{"compound": "homogeneous gas reaction in which SiH2I2 and BBr3 swap ligands to yield SiHBrI2 and BHBr2", "method": "ωB97X-D3(BJ)", "r_Si–Br (new bond in product 1) [Å]": 2.20, "Mayer bond order of the new Si-Br bond in the first product": 1.21, "first product's Hirshfeld charge on silicon [e]": 0.23, "d(B–H) of the new bond in the second product [Å]": 1.19, "B-H Mayer BO (bond formed, product 2)": 0.99, "partial atomic charge of boron in the second product (Hirshfeld method) [e]": 0.12}